Calculated properties

Task: estimate the RPBE//PBE0-D3(BJ) result for the gas-phase reaction AlH(CH3)2 → Al(CH3)2 + H (remark: not checked against measurements).
Answer: reaction enthalpy at 298 K 325.3 kJ/mol

Task: estimate the rev-vdW-DF2//PBE0-D3(BJ) result for the gas-phase reaction Zr(CH3)2Cp2 → Zr(CH3)2Cp + Cp (remark: not checked against measurements).
Answer: reaction enthalpy at 298 K 415.8 kJ/mol

Q: What does RPBE//PBE0-D3(BJ) give for the gas-phase reaction RuO4 → RuO2 + O2 (remark: not checked against measurements)?
A: The reaction enthalpy at 298 K is 374.2 kJ/mol.

Q: What does PW6B95-D3(BJ)//ωB97X-D3(BJ) give for the gas-phase ligand exchange Pt(MeCp)(CH3)3 + AlCl3 → Pt(CH3)3Cl + Al(MeCp)Cl2 (remark: not checked against measurements)?
A: The reaction enthalpy at 298 K is 84.0 kJ/mol.

Q: What does r²SCAN-D4//ωB97X-D3(BJ) give for the gas-phase reaction Hf(N(CH3)2)4 + cyclo[CH2SiH2CH2SiH2] → Hf(CH2SiH2CH2SiH2N(CH3)2)(N(CH3)2)3 (second reactant: a molecular model of a carbosilane ring of two Si; surface modeled: a low-k organosilicate) (remark: not checked against measurements; the new group bends back onto the metal, which a surface may not allow)?
A: The reaction enthalpy at 298 K is -75.1 kJ/mol.

Task: estimate the ωB97M-V//ωB97X-D3(BJ) result for the reaction of AlH(CH$_3$)$_2$ with Si$_2$H$_6$ to form Al(SiH$_3$)(CH$_3$)$_2$ and SiH$_4$ in the gas phase (remark: not checked against measurements).
Answer: reaction enthalpy at 298 K -1.2 kJ/mol, Gibbs energy of reaction at 100 °C and 1 bar -0.5 kJ/mol, Gibbs energy of reaction at 200 °C and 1 bar 0.3 kJ/mol, Gibbs energy of reaction at 300 °C and 1 bar 1.2 kJ/mol and Gibbs energy of reaction at 400 °C and 1 bar 2.2 kJ/mol

Q: What does CCSD(T)//PBE0-D3(BJ) give for the gas-phase reaction TiCl4 + H2S → TiCl3(SH) + HCl (remark: not checked against measurements)?
A: The reaction enthalpy at 298 K is 50.8 kJ/mol.

Q: What does ωB97M(2)//PBE0-D3(BJ) give for the gas-phase reaction SnH3(OiPr) → SnH2 + iPrOH (remark: not checked against measurements)?
A: The reaction enthalpy at 298 K is 98.2 kJ/mol.